{"formula": "Ta(NtBu)(NEtMe)3 adsorbed on α-cristobalite SiO2(101) with 4.9 single silanols per nm²", "case": "0.61 intact molecules per nm²", "xc": "rev-vdW-DF2//r²SCAN+rVV10", "remark": "the same calculation in r2SCAN+rVV10 missed its lab check", "adsorption energy (negative if bound) [eV]": -1.03}
{"formula": "NiCp2 adsorbed on hydroxylated anatase TiO2(001), with 4.7 terminal OH per nm²", "case": "coverage 0.78 per nm², intact", "xc": "r²SCAN+rVV10", "remark": "not checked against measurements; the gap nearly closes, so it's sensitive to the cell and method; the real surface's reconstruction is left out", "adsorption energy (negative if bound) [eV]": -0.72}
{"formula": "SiI4 on fluorinated monoclinic HfO2(-111) with 18.3 F/nm²", "case": "0.76 intact molecules per nm²", "xc": "rev-vdW-DF2//r²SCAN+rVV10", "remark": "not checked against measurements; the surface is metastable, as it has a lower form", "adsorption energy (negative if bound) [eV]": -0.46}
{"formula": "BF3 adsorbed on hydroxylated α-Al2O3(0001), with 15.3 bridging OH per nm²", "case": "coverage 0.73 per nm², intact", "xc": "ωB97M-V//r²SCAN+rVV10", "remark": "not checked against measurements", "adsorption energy (negative if bound) [eV]": -1.55}
{"formula": "AlMe2Cl adsorbate on pristine Ru(0001)", "case": "0.99 intact molecules per nm²", "xc": "vdW-DF2", "remark": "the same calculation in r2SCAN+rVV10 missed its lab check; counts from the monomer, though the vapour can be largely dimers; at best metastable, as a reacted form is lower in r2SCAN+rVV10", "adsorption energy (negative if bound) [eV]": -1.01}
{"formula": "AlH3(N(CH3)3)* on Ir(111)", "xc": "optB88-vdW//rev-vdW-DF2", "remark": "the same calculation in rev-vdW-DF2 missed its lab check", "adsorption energy E_ads (negative = bound) [eV]": -4.27, "formation energy w.r.t. Al(s) + CH4(g) + NH3(g) + H2(g) [eV]": -1.89}
{"formula": "atomic H adsorbed on Si(111), with one H on each top Si atom", "case": "coverage of 0.87 nm⁻²", "xc": "rev-vdW-DF2//r²SCAN+rVV10", "remark": "not checked against measurements; at best metastable, as a reacted form is lower in r2SCAN+rVV10; a bond of the surface opens", "adsorption energy (negative if bound) [eV]": -0.91, "E(adsorbate/surface) − E(surface) − ½E(H2) [eV]": 1.52}
{"formula": "pyridine adsorbed on bare β-Si3N4(0001)", "case": "0.67 intact molecules per nm²", "xc": "ωB97M-V//r²SCAN+rVV10", "remark": "not checked against measurements; the surface is metastable, as it has a lower form", "adsorption energy (negative if bound) [eV]": -5.31}
{"formula": "adsorbed H2 on Mo(110) with preadsorbed H at 10.7 atoms/nm²", "case": "supercell area of 1.12 nm²", "xc": "r²SCAN+rVV10//rev-vdW-DF2", "remark": "the same calculation in rev-vdW-DF2 missed its lab check on clean surfaces; it may split as it lands", "adsorption energy E_ads (negative = bound) [eV]": -0.29, "ΔE_ads relative to the clean surface (positive = weaker adsorption) [eV]": 0.21}